Simulation summary

| formula | symmetry | theory | volume [Å³/atom] |
|---|---|---|---|
| orthorhombic RhCu3 | Cmmm | PET-OMat-S (machine-learned potential) | 13 |